DFT results

| Crystal | Symmetry | Case | Method | Remark | Electron affinity [eV] |
|---|---|---|---|---|---|
| CoTa<sub>2</sub>O<sub>6</sub> (cobalt tantalate) | P4<sub>2</sub>/mnm | (001) surface, 4.5 Å thick | DFT-PBEsol | - | 7.64 |
| Cd<sub>3</sub>SSe<sub>2</sub>(100) slab | Imm2 | 8.6 Å thick | DFT-PBEsol | - | 4.39 |
| BAlAsSb | R3m | (11-20) surface, 7.7 Å film | DFT-PBEsol | - | 4.45 |
| CuPt-ordered Al<sub>0.5</sub>Ga<sub>0.5</sub>As(11-20) slab | - | 4.0 Å thick | HSE06@PBE | - | 3.43 |
| PtK<sub>2</sub>H<sub>4</sub>(100) slab | I4/mmm | 5.7 Å thick | DFT (LDA) | - | 1.87 |
| AlBSb<sub>2</sub>(11-20) slab | R3m | 4.0 Å thick | DFT-r2SCAN | - | 4.04 |
| PtS<sub>2</sub> (platinum disulfide) | P-3m1 | two-dimensional structure, thickness of 2 layers | PBE+D3(BJ) | - | 4.72 |
| KAg2AsO4 | I-42m | (100) surface, 8.8 Å film | r²SCAN+D4 | - | 4.43 |
| zincblende aluminum phosphide(110) slab | F-43m | 3.9 Å thick | DFT-PBE | - | 3.74 |
| TiZnSb<sub>2</sub> | R3m | two-dimensional structure, 1 ML | optB88-vdW | doubtful | 4.37 |
| ordered Sn<sub>0.5</sub>Ge<sub>0.5</sub>(110) slab | F-43m | 10.8-Å-thick slab passivated with hydrogen | DFT-r2SCAN | - | 3.77 |
| Ga<sub>2</sub>InN<sub>3</sub>(100) slab | Cmc2<sub>1</sub> | 5.0 Å thick | PBE+D3(BJ) | - | 4.74 |